* PoAlGaS4 (I-4): r²SCAN+D4 lowest Γ-point phonon frequency excluding acoustic modes (imaginary reported as negative) 99.43 cm-1, direction-averaged optical dielectric constant 6.441, long-wavelength index of refraction (isotropic average) 2.538, ne − no -0.404